AgTaF6 (Ia-3) by HSE06 hybrid DFT -> computed Eg^dir 5.57 eV
Pb11In6SnTe12I6 (Cm) by HSE06 hybrid DFT -> computed Eg^dir 0.58 eV
Zn2Ni3O8 (C2/m) by HSE06 hybrid DFT -> computed Eg^dir 2.42 eV, ρ 5.74 g/cm³, formation energy ΔEcp relative to the most competing phases 195 meV atom⁻¹
La8PdTa6MoO32 (P1) by r²SCANh -> computed Eg^dir 1.83 eV, computed electronic band gap Eg with SOC included 1.81 eV, ρ 7.46 g/cm³, formation energy ΔEcp relative to the most competing phases 30 meV atom⁻¹